First-principles data

1. trigonal AlVO4 [P3121, no. 152], (01-12) slab, on: cation: r2SCAN+U adsorption energy of NH3 on a metal or metalloid ion -2.65 eV
2. Cs3Na2Ti8O18 [C2/m]: a learned potential, on slabs that it relaxed and DFT didn't mean surface energy of the equilibrium shape, from slabs that a learned potential relaxed and DFT didn't 0.42 J/m², share of the equilibrium shape on its main form of face, from slabs that a learned potential relaxed and DFT didn't 64 %, flatness of the equilibrium shape, from slabs that a learned potential relaxed and DFT didn't 3.53, elongation of the equilibrium shape, from slabs that a learned potential relaxed and DFT didn't 1.13, sphericity of the equilibrium shape, from slabs that a learned potential relaxed and DFT didn't 0.69
3. TiFeIrAl [F-43m]: HSE06 calculated least direct gap 1.76 eV, calculated band gap with spin-orbit coupling 1.55 eV
4. rhombohedral Na2HgSn2F12 [R-3, no. 148]: r2SCAN+rVV10 volume 14 Å³/atom
5. hexagonal Cs2RbTh6Ga14 [P6/mmm, no. 191]: r2SCAN+rVV10 mean surface energy of the equilibrium shape 0.35 J/m², share of the equilibrium shape on its main form of face 78 %, flatness of the equilibrium shape 6.81, elongation of the equilibrium shape 1, sphericity of the equilibrium shape 0.54, formation energy of a 5 nm particle -0.456 eV per atom
6. monoclinic TlGaO2(OH)2 [Cm, no. 8]: HSE06 calculated band gap 2.7 eV
7. triclinic Ba4Ni4MoO3(PO4)(P2O7)3 [P1, no. 1]: r2SCAN+U formation energy -2.5 eV/atom
8. Ni3MnO6 [R3], (0001) surface: r²SCAN surface energy 1.0 J/m2